crystal, symmetry, case, functional, remark, maximum zone-center phonon frequency (no LO-TO splitting) [cm-1]
tetragonal K5Sr2Bi3, "I4/mmm, tetragonal", -, PET-OMat-S (machine-learned potential), without LO-TO splitting, 121
trigonal In2AlAsSb2, "P3m1, trigonal", at 6 gigapascals, PBE, without LO-TO splitting, 371
SiSn, F-43m, +2% uniaxial strain along [111], PET-OMat-S (machine-learned potential), without LO-TO splitting, 333
tetragonal ZnSnO2, "I4mm, tetragonal", -, PBE+D3(BJ), without LO-TO splitting, 523
Fe6CoNi, P4/mmm, -, PET-OMat-S (machine-learned potential), without LO-TO splitting, 297
tetragonal hafnium titanate (HfTiO4), "P4/mmm, tetragonal", at the lattice parameters of HfZrO4, r²SCAN, without LO-TO splitting, 645
cubic Sr2FeI6, "Fm-3m, cubic", -, PET-OMat-S (machine-learned potential), without LO-TO splitting, 228
rhombohedral In4P2AsSb, "R3m, rhombohedral", -, PBEsol, without LO-TO splitting, 309